{"formula": "mooihoekite (Fe9Cu9S16)", "xc": "DFT (r2SCAN)", "remark": "the magnetic order is undecided", "max. atomic moment [μ_B]": 3.38, "saturation magnetization [T]": 0.06, "magnitude of the spin polarization at the Fermi level [%]": 46, "energy change from FM to the most stable non-FM ordering [meV per magnetic atom]": -217}
{"formula": "LiGdZn2Ge2", "sg": "P63/mmc", "xc": "DFT (r2SCAN)", "remark": "the magnetic order is undecided", "magnetic moment per atom [Bohr magnetons per atom]": 1.2}
{"formula": "V12La11O36", "sg": "P1", "xc": "r2SCAN+U", "mass per unit volume [g cm⁻³]": 6.31, "energy relative to competing phases [meV atom⁻¹]": 12}
{"formula": "NbInO4", "sg": "P2/c", "xc": "GW (G0W0 from r2SCAN)", "calculated E_g [eV]": 5.0}